PET-OMat-S (machine-learned potential) predicts that MnAl3(100) (P4_2/mnm) (15.5-Å-thick slab) has an E_surf of 1.64 J m⁻².
HSEsol gives neutral V_Zn in Pt2CuZn (R-3m) (36-site supercell) an electronic DOS in a window of about ±0.4 eV centered on the Fermi energy of 0.379 states/eV per atom.
DD-r2SCANH gives neutral V_O in ordered Mg0.75Zn0.25O (P-43m) (32-site supercell) a calculated largest Eg near the Fermi energy of 4.412 eV and a calculated occupied-unoccupied gap of 4.412 eV.
r2SCAN+D3(BJ)-ATM predicts that neutral V_Al (site 4 of 4) in InGa2Al4N7 (R3m) (pure-element reservoirs, 42-atom supercell) has a formation enthalpy of 9.53 eV.